Calculated properties

Within HSE06, the neutral point defect Sc$_{Br}$ in a sheet of Br1 O1 Sc1 (24-atom supercell) is found to have a computed largest energy gap near the Fermi level of 2.655 eV, a total magnetic moment per cell of 2 μB and a largest local spin magnetic moment μ$_{spin}$ of 0.837 μB. Al3 S6 Y2 (C2) was studied in r2SCAN, where its crystal density equals 3.332 g/cm^3, its ⟨d$_{NN}$⟩ equals 2.468 Å, its a equals 6.484 Å, its b lattice parameter equals 10.86 Å, its cell length c equals 6.682 Å and its lattice angle β of the conventional cell equals 107.1 deg. Within PET-OMat-S (machine-learned potential), the (100) surface of Fe3Co2Pt4 (C2/m) (7.9 Å film) is found to have a specific surface energy of 2.15 J/m². Within r2SCAN, Ac2MnNiO6 (C2/m) is found to have an a of 9.600 Å, a b lattice parameter of 5.539 Å and a cell length c of 5.552 Å.